First-principles data

crystal & symmetry & method & result \\
\hline
K3NaPu2Se6 & C2/m & r²SCAN+rVV10 & average Bader volume of K 21.7 Å³; average Bader volume of Na 9.7 Å³; average Bader volume of Pu 20.4 Å³; average Bader volume of Se 39.4 Å³ \\
tetragonal ErCoGa$_{5}$ & P4/mmm & r²SCAN & modulus of rigidity 62.5 GPa; Young's modulus 155 GPa; ν 0.24; calculated density 8.19 g cm⁻³; incompressibility K 99.2 GPa; universal anisotropy index A^U 0.08 \\
trigonal La$_{3}$MgAl$_{2}$ & P$\bar{3}$m1 & r²SCAN & modulus of rigidity 27.6 GPa; Young's modulus 68.6 GPa; ν 0.24; calculated density 4.75 g cm⁻³; incompressibility K 44.1 GPa; universal anisotropy index A^U 1.8 \\
orthorhombic La$_{6}$Co$_{2}$Bi & Immm & r²SCAN & D(E$_{F}$) with spin-orbit interaction 0.85 per eV per atom \\
orthorhombic CoPd$_{2}$S$_{2}$ & Ibam & HSE & calculated band-gap energy 0.00 eV \\
Rb2AgHgF6 & Fm-3m & r²SCAN & partial DOS of Ag 4d states at E$_{F}$ per eV and Ag atom 1.09; partial DOS of Hg 5d states at E$_{F}$ per eV and Hg atom 0.16; partial DOS of F 2p states at E$_{F}$ per eV and F atom 0.15 \\
triclinic C$_{11}$H$_{16}$ClN$_{3}$O$_{6}$S$_{2}$ & P$\bar{1}$ & r²SCAN+rVV10 & closest C–Cl contact distance 1.73 Å \\
tetragonal TiTa$_{2}$Ru$_{5}$B$_{2}$ & P4/mbm & r²SCAN & E$_{f}$ -0.66 eV per atom \\
rhombohedral Ag$_{7}$VF$_{12}$ & R$\bar{3}$ & r²SCAN shifted to the HSE06 gap & calculated absorption threshold measured from the band-gap energy 0.00 eV; E$_{onset}$ (direct absorption, α = 10/μm) 0.95 eV; direct absorption coefficient at 589 nm 11 per μm; ideal PCE at 0.5 μm absorber thickness (direct transitions only) 30.4 % \\
orthorhombic PdSnSe & Pca2$_{1}$ & r²SCAN & ε′(633 nm) 15; imaginary part of the dielectric function at 633 nm 32 \\
monoclinic Na$_{3}$PaGe$_{2}$Te$_{6}$ & C2/m & HSE & calculated band-gap energy 1.63 eV \\
rhombohedral Rb$_{4}$Np$_{3}$HfS$_{8}$ & R$\bar{3}$m & r²SCAN+rVV10 & magnitude of the spin contribution to the neptunium magnetic moment in the presence of SOC 3.51 μ_B; magnitude of the spin contribution to the hafnium magnetic moment in the presence of SOC 0.23 μ_B \\